DFT results

monoclinic IrNaRbKBr6 (Cm, no. 8) / r2SCAN meta-GGA (remark: doubtful: it includes the strain energy of another functional's geometry) / energy of mixing from Rb2NaIrBr6 and K2NaIrBr6 in the P-3m1 structure: 0.306 meV/atom
monoclinic Ir2Na2Rb3KBr12 (Cm, no. 8) / HSE06 hybrid DFT (remark: doubtful: it includes the strain energy of another functional's geometry) / energy of mixing from Rb2NaIrBr6 and K2NaIrBr6 in the P-3m1 structure: 0.125 meV/atom